1. bare ruthenium (0001) substrate, band of the rock of CH3 bonded to O (2 modes per cell) at the reacting site before the step OMe* → O* + CH3* (earlier: OMe is adsorbed alone), computational cell 1.0 nm² in area: DFT (PBEsol) (remark: such values missed their lab check in r2SCAN+rVV10) intensity-weighted average harmonic wavenumber 1106 1/cm
2. hydroxylated α-cristobalite SiO2(101) (single silanols, 4.9 OH/nm²), band of the bend of OH bonded to Si (the higher in wavenumber of 2 such; one mode per cell) at the reacting site before the step Zn-O-H* + HfCl4 → Zn-O-HfCl3* + HCl (earlier: ZnMe2 binds at O-H and loses Me as CH4, then H2O replaces the grafted group's Me with OH, releasing CH4), computational cell 1.6 nm² in area: r2SCAN+rVV10 (remark: such values missed their lab check in r2SCAN+rVV10) vibrational frequency in the harmonic approximation 1152 1/cm, harmonic frequency with H replaced by D 843 1/cm
3. hydroxyl-covered (0001) face of alpha-Al2O3 with 15.3 bridged OH groups/nm², band of the O-H stretch of OH bonded to two Al (the higher in wavenumber of 2 such; 2 modes per cell) at the reacting site before the step O-H* + Ru(EtCp)2 → O-Ru(EtCp)* + EtCpH, computational cell 1.4 nm² in area: DFT (PBEsol) (remark: such values missed their lab check in r2SCAN+rVV10) intensity-weighted average harmonic wavenumber 3757 1/cm
4. alpha-GaN, Mg substitutional on Ga adjacent to a Ge substitutional on Ga, charge 0, C1 symmetry, local vibrational mode: the highest of 4, mostly of atoms other than the defect's Mg: RPBE at r2SCAN's lattice (remark: may lie within the host's longitudinal optical band) vibrational frequency in the harmonic approximation 742 1/cm
5. amorphous InGaZnO4 surface with 6.9 OH groups per nm², band of the Zn-O stretch of OH bonded to two Zn (one mode per cell) at the reacting site after the step O-AlCl2* + H2O → O-AlCl(OH)* + HCl (earlier: AlCl3 monomer binds at O-H and loses Cl as HCl), computational cell 1.2 nm² in area: r2SCAN+rVV10 (remark: such values missed their lab check in r2SCAN+rVV10; one small patch, and a learned potential made the glass; noisy force constants; the product may have lower forms; less sure, as it couples to atoms that were held) vibrational frequency in the harmonic approximation 384 1/cm
6. hydrogen-terminated silicon (100)-(2×1) with one hydrogen atom at each end of every dimer, band of the C-H stretch of CH bonded to two C (5 modes per cell) at the reacting site after the step Si-H* + SiPh(OMe)3 → Si-SiPh(OMe)2* + MeOH, computational cell 1.2 nm² in area: DFT (PBEsol) (remark: the product may have lower forms) intensity-weighted average harmonic wavenumber 3095 1/cm
7. diamond-cubic Ge, interstitial F adjacent to substitutional S, at the measured lattice, charge +1, C3v symmetry, local vibrational mode: the only one, mainly a stretch of Ge-F: hybrid DFT (HSE06) (remark: the cell may be too small) harmonic frequency calculated in the 64-atom host supercell with one k-point 457 1/cm
8. bare molybdenum (110) substrate, band of the rock of CH3 bonded to three Mo (mixed with the symmetric Mo-C stretch of CH3 bonded to three Mo; the lower in wavenumber of 2 such; one mode per cell) at the reacting site after the step GaMe3 → GaMe2* + Me*, computational cell 1.1 nm² in area: DFT (PBEsol) (remark: such values missed their lab check in r2SCAN+rVV10; the product may have lower forms) vibrational frequency in the harmonic approximation 367 1/cm
9. hydroxylated hexagonal La2O3(0001), with 10.0 OH per nm², band of the La-O stretch of O bonded to Hf and three La (the higher in wavenumber of 2 such; one mode per cell) at the reacting site after the step O-H* + O-HfCl3* → (O)2HfCl2* + HCl (earlier: HfCl4 binds at O-H and loses Cl as HCl), 1.2 nm² cell: r2SCAN+rVV10 (remark: such values missed their lab check in r2SCAN+rVV10; one of several forms of this termination; the product may have lower forms; less sure, as it couples to atoms that were held) vibrational frequency in the harmonic approximation 420 1/cm, harmonic frequency with H replaced by D 413 1/cm
10. MgO(111) bearing 13.1 bridging OH per nm², gain peak (mostly the C-H stretch of CH3 bonded to N; the 2nd highest in wavenumber of 3 such) in the infrared difference spectrum (after less before, reacting groups only, field normal to the surface, 20 cm-1 line width) of the step O-H* + Hf(NMe2)4 → O-Hf(NMe2)3* + HNMe2, computational cell 0.9 nm² in area: r2SCAN+rVV10 (remark: such values missed their lab check in r2SCAN+rVV10; the product may have lower forms) vibrational frequency in the harmonic approximation 2935 1/cm
11. NH2/NH-terminated β-Si3N4(0001) (6.0 NH2 nm⁻², 6.0 NH nm⁻²), band of the N-H stretch of NH bonded to two Si (one mode per cell) at the reacting site after the step N-H* + HfI4 → N-HfI3* + HI, computational cell 1.5 nm² in area: DFT (PBEsol) (remark: such values missed their lab check in r2SCAN+rVV10; the product may have lower forms) vibrational frequency in the harmonic approximation 3422 1/cm
12. zincblende GaP [F-43m], Si substitutional on Ga adjacent to an O substitutional on P, charge 0, Cs symmetry, local vibrational mode: the 3rd highest of 6: PBEsol at r2SCAN's lattice harmonic frequency calculated in the 64-atom host supercell with one k-point 425 1/cm
13. bare iridium (111) substrate, band of the C-H stretch of CH bonded to two C and Pt (2 modes per cell) at the reacting site after the step Pt(MeCp)Me3 → Pt(MeCp)Me2* + Me*, computational cell 1.0 nm² in area: r2SCAN+rVV10 (remark: such values missed their lab check in r2SCAN+rVV10; other bonds also changed, which the equation doesn't show; the product may have lower forms) intensity-weighted average harmonic wavenumber 3187 1/cm, anharmonic wavenumber estimated from a Morse potential 3060 1/cm, harmonic frequency with H replaced by D 2355 1/cm
14. hydroxylated monoclinic HfO2(-111), with 2.3 terminal OH and 2.3 bridging OH per nm², band of the O-H stretch of hydrogen-bonded OH bonded to two Hf (one mode per cell) at the reacting site before the step O-H* + AlMe3 → O-AlMe2* + CH4, 1.3 nm² cell: r2SCAN+rVV10 (remark: such values missed their lab check in r2SCAN+rVV10) vibrational frequency in the harmonic approximation 3112 1/cm, harmonic frequency with H replaced by D 2270 1/cm
15. zincblende GaAs, antisite Ga on the As sublattice adjacent to a C substitutional on As, charge -1, Cs symmetry, local vibrational mode: the highest of 3: PBEsol at r2SCAN's lattice (remark: the structure may be metastable in r2SCAN; may depend on the cell's size and k-points) vibrational frequency in the harmonic approximation 576 1/cm
16. clean AlAs(110), band of the C-C stretch of CH3 bonded to C (mixed with the rock of CH3 bonded to C; the higher in wavenumber of 2 such; 2 modes per cell) at the reacting site after the step AsH2C(CH3)3(g) → AsHC(CH3)3* + H* (at two bonded surface atoms (bare Al and bare As)), computational cell 1.4 nm² in area: rev-vdW-DF2 (remark: the product may have lower forms) intensity-weighted average harmonic wavenumber 1197 1/cm